Calculations on an In atom (neighbours O at 2.10, 2.13, 2.14 and 2.19 Å; H at 1.83 Å; nearest metal Zn at 2.99 Å; 1.83 Å from the defect) at an O vacancy holding two H (charge +2; as one H on metal and a hydroxyl; the missing O was bonded to 2 In and 2 Zn; nearest metals In at 1.9 Å, In at 2.1 Å, Zn at 2.4 Å, Zn at 3.1 Å and Ga at 3.6 Å) in amorphous InGaZnO4 with a low mass density of 5.53 g cm⁻³ with LAK on r2SCAN geometries (remark: such values missed their lab check, which had only other elements; a learned potential made the glass) yield a quadrupole coupling C_Q of ¹¹⁵In of 102 MHz and a field-gradient asymmetry η of 0.85.
Calculations on an In atom (bonded to 5 O; to 6 O without the defect; 2.65 Å from the defect) at an O vacancy (charge 0; the missing O was bonded to 2 In and 2 Ga; nearest metals Ga at 1.8 Å, In at 1.9 Å, Ga at 2.2 Å, In at 2.7 Å and Ga at 3.3 Å) in amorphous In-Ga-O with In:Ga = 3:1 with r²SCAN (remark: such values missed their lab check, which had only other elements; a learned potential made the glass; it may ionize in a larger cell) yield a quadrupole coupling C_Q of ¹¹⁵In of 264 MHz and a field-gradient asymmetry η of 0.78.